{"formula": "gas-phase dissociative ionization e⁻ + Cu(acac)(NMe3) → Cu(acac) + NMe3⁺ + 2 e⁻", "case": "acac: acetylacetonato", "xc": "B2GP-PLYP-D3(BJ)//ωB97X-D3(BJ)", "remark": "not checked against measurements", "thermochemical threshold energy at 0 K [eV]": 9.09}
{"formula": "Si", "case": "complex formed by B at a substitutional site and Se at a substitutional site, charge 0, spin 1/2, about Cs symmetry, nucleus: Si with 4 Si at 2.36 Å, 8.07 Å from the atom with the most spin, mean of 2 alike", "xc": "PBEsol on HSE06 geometries", "remark": "probably depends on the cell's size; the isotropic part lacks core polarization", "isotropic ²⁹Si hyperfine coupling a [MHz]": -14.3, "axial ²⁹Si hyperfine coupling b (A∥ = a + 2b) [MHz]": -0.32}